am-HfO$_{2}$ with a surface OH concentration of 6.7 per nm², C atom (in C2H5Zn; bonded to 3 H and C) of the adsorbed product of the step O-H* + ZnEt2 → O-ZnEt* + C2H6, surface coverage 0.84 nm⁻² | PBEsol ΔSCF on r2SCAN+rVV10 geometries (remark: its lab check passed, but had no case like this; one small patch, and a learned potential made the glass; the product may have lower forms) | C 1s core ionization energy (relative to the vacuum level of the surface with no adsorbate, calibrated using one experimental peak): 288.99 eV